{"compound": "MnP-type GePd", "method": "r2SCAN", "(ρλ)_max (worst transport axis) [×10⁻¹⁶ Ω m²]": 19.6}
{"compound": "CaCuLaSi3", "space_group": "Fmmm, orthorhombic", "method": "r2SCAN", "(ρλ)_max (worst transport axis) [×10⁻¹⁶ Ω m²]": 41.3}
{"compound": "EuGe2-type Ge2Sr", "method": "r2SCAN", "(ρλ)_max (worst transport axis) [×10⁻¹⁶ Ω m²]": 243}
{"compound": "CaCu10Hf", "space_group": "Pmmm, orthorhombic", "method": "r2SCAN", "(ρλ)_max (worst transport axis) [×10⁻¹⁶ Ω m²]": 17.6}
{"compound": "CaCrIn5", "space_group": "P4/mmm, tetragonal", "method": "r2SCAN", "(ρλ)_max (worst transport axis) [×10⁻¹⁶ Ω m²]": 18.3, "transport spin polarization Pt [%]": -4}
{"compound": "Al2Ba2Bi3", "space_group": "C2/m, monoclinic", "method": "r2SCAN+rVV10", "(ρλ)_max (worst transport axis) [×10⁻¹⁶ Ω m²]": 276}
{"compound": "Ag4F10Pu", "space_group": "I4/m, tetragonal", "method": "r2SCAN+U", "(ρλ)_max (worst transport axis) [×10⁻¹⁶ Ω m²]": 151, "transport spin polarization Pt [%]": 100}
{"compound": "CdDy2Ge2", "space_group": "P4/mbm, tetragonal", "method": "r2SCAN", "(ρλ)_max (worst transport axis) [×10⁻¹⁶ Ω m²]": 41.0}
{"compound": "GdSbSc", "space_group": "P4/nmm, tetragonal", "method": "r2SCAN+rVV10", "(ρλ)_max (worst transport axis) [×10⁻¹⁶ Ω m²]": 321, "transport spin polarization Pt [%]": 17}
{"compound": "Ca2In12Pd7", "space_group": "P-6, hexagonal", "method": "r2SCAN", "(ρλ)_max (worst transport axis) [×10⁻¹⁶ Ω m²]": 37.7}
{"compound": "ThCr2Si2-type Co2PrSi2", "method": "r2SCAN", "(ρλ)_max (worst transport axis) [×10⁻¹⁶ Ω m²]": 17.8}
{"compound": "Ca3MgCu3", "space_group": "Cmcm", "method": "r2SCAN", "(ρλ)_max (worst transport axis) [×10⁻¹⁶ Ω m²]": 27.0}
{"compound": "NbSe4Ti2", "space_group": "C2/m, monoclinic", "method": "r2SCAN", "(ρλ)_max (worst transport axis) [×10⁻¹⁶ Ω m²]": 94.3}
{"compound": "Au2CuV", "space_group": "P4/mmm, tetragonal", "method": "r2SCAN", "(ρλ)_max (worst transport axis) [×10⁻¹⁶ Ω m²]": 17.5}
{"compound": "FeRuV14", "space_group": "P4/mmm, tetragonal", "method": "r2SCAN", "(ρλ)_max (worst transport axis) [×10⁻¹⁶ Ω m²]": 5.94, "transport spin polarization Pt [%]": -12}
{"compound": "ThGeS", "space_group": "I4/mmm", "method": "r2SCAN", "(ρλ)_max (worst transport axis) [×10⁻¹⁶ Ω m²]": 209}